OH/H-terminated Si(100)-(2×1), one OH and one H per dimer, with the OH groups all on one side of the row, etch step (*Si)2(*SiH)Si(OH) + HCl(g) → (*Si)(*SiH)SiCl(OH) + *SiH (HCl breaking the Si-Si back bond), lateral cell area of 1.18 nm² | transition-state theory on r²SCAN+rVV10 (remark: this method missed its lab check on barriers; a lower path may exist) | log10 of the pseudo-first-order rate constant in s⁻¹ per free site, from the gas at 1 Torr and 25 °C -25.9 | log10 of the pseudo-first-order rate constant in s⁻¹ per free site, from the gas at 1 Torr and 250 °C -13.5 | log10 of the pseudo-first-order rate constant in s⁻¹ per free site, from the gas at 1 Torr and 600 °C -6.8 | log10 of the first-order rate constant in s⁻¹ for reaction of the adsorbed reactant at 25 °C -24.3 | log10 of the first-order rate constant in s⁻¹ for reaction of the adsorbed reactant at 250 °C -8.2 | log10 of the first-order rate constant in s⁻¹ for reaction of the adsorbed reactant at 600 °C 0.4